Calculated properties

Task: estimate the PBE0-D3(BJ)//ωB97X-D3(BJ) result for the gas-phase dissociation SiMe2(OMe) → SiMe2 + OCH3 (remark: not checked against measurements).
Answer: bond cleavage energy at 0 K 3.74 eV